Simulation summary

Within DFT (PBEsol), Sc₃Te₂S₂(010) surface in C2/m (9.4 Å thin film) is found to have a γ_surf of 0.79 J/m^2.

Within BEEF-vdW, MgMnSi(100) surface in P4/nmm (7.6 Å thin film) (remark: doubtful: it includes the strain energy of another functional's geometry) is found to have a γ_surf of 1.60 J/m^2.

TaNbNi(110) surface in Fmmm (8.4 Å thin film) was studied in HSE06 hybrid DFT (remark: doubtful: it includes the strain energy of another functional's geometry), where its γ_surf equals 2.73 J/m^2.

Zr₂N₂O(010) surface in C2/m (8.5 Å thin film) was studied in r2SCAN meta-GGA, where its γ_surf equals 1.30 J/m^2.

Within SevenNet-l3i5 (machine-learned potential), MnP-type iridium monosilicide(010) surface (9.7 Å thin film) is found to have a γ_surf of 1.48 J/m^2.

Ru₃GeSi₂(110) surface in P4/mmm (8.3 Å thin film) was studied in r²SCAN-L (remark: doubtful: it includes the strain energy of another functional's geometry), where its γ_surf equals 1.35 J/m^2.

MgZrCo(110) surface in Cmcm (12.4 Å thin film) was studied in vdW-DF-cx, where its γ_surf equals 1.97 J/m^2.

Y₄Zr₃O₁₂(0001) surface in R3̄ (8.8 Å thin film) was studied in DFT (PBEsol), where its γ_surf equals 0.86 J/m^2.

Within r2SCAN meta-GGA, Ag₂SnSTe₂(100) surface in Cmc2₁ (6.6 Å thin film) is found to have a γ_surf of 0.14 J/m^2.

Within HSE06 hybrid DFT, W₂Mo(110) surface in I4/mmm (11.1 Å thin film) (remark: doubtful: it includes the strain energy of another functional's geometry) is found to have a γ_surf of 3.64 J/m^2.

Within r²SCAN+SOC, Zr₃Pt₂PdZn₃(101̄0) surface in P6̄2m (6.2 Å thin film) (remark: doubtful: it includes the strain energy of another functional's geometry) is found to have a γ_surf of 2.12 J/m^2.

BaPdAs(112̄0) surface in P6̄m2 (8.6 Å thin film) was studied in HSE06 hybrid DFT (remark: doubtful: it includes the strain energy of another functional's geometry), where its γ_surf equals 0.80 J/m^2.

Within EAM (force field), TiCo₃(0001) surface in P6₃/mmc (10.3 Å thin film) is found to have a γ_surf of 1.83 J/m^2.

The (10-10) surface of Fe5Si in P-3m1 (13.6 Å film) was studied in r2SCAN meta-GGA (remark: doubtful: it includes the strain energy of another functional's geometry), where its γ_surf equals 2.52 J/m^2.

Within HISS, the (001) surface of Ba4AgGe in C2/c (12.3 Å film) (remark: doubtful: it includes the strain energy of another functional's geometry) is found to have a γ_surf of 0.39 J/m^2.

Within HSE06 hybrid DFT, In₅NP₂Sb₂(112̄0) surface in R3m (6.3 Å thin film) (remark: doubtful: it includes the strain energy of another functional's geometry) is found to have a γ_surf of 0.38 J/m^2.

NiAl₂(100) surface in Immm (6.2 Å thin film) was studied in HSE06 hybrid DFT (remark: doubtful: it includes the strain energy of another functional's geometry), where its γ_surf equals 1.60 J/m^2.

Within HSE06 hybrid DFT, ScBiS₂(010) surface in C2/c (5.5 Å thin film) (remark: doubtful: it includes the strain energy of another functional's geometry) is found to have a γ_surf of 0.58 J/m^2.

The (101) surface of Ti4CoGe3 in I4/mcm (8.8 Å film) was studied in DFT (PBEsol), where its γ_surf equals 1.96 J/m^2.

Within EAM (force field), Ta₂Mo₃(101) surface in P4/mmm (12.5 Å thin film) is found to have a γ_surf of 2.57 J/m^2.

The (010) surface of La2ZnTiO6 in P21/c (8.4 Å film) was studied in r2SCAN meta-GGA, where its γ_surf equals 1.16 J/m^2.

Within r2SCAN meta-GGA, SrInP(100) surface in Pnma (7.4 Å thin film) is found to have a γ_surf of 0.82 J/m^2.

Y₅CS₅(100) surface in C2/m (11.5 Å thin film) was studied in HSE12 (remark: doubtful: it includes the strain energy of another functional's geometry), where its γ_surf equals 1.36 J/m^2.

Au₂CuSn₃(010) surface in Cmcm (11.2 Å thin film) was studied in DFT (PBEsol), where its γ_surf equals 0.76 J/m^2.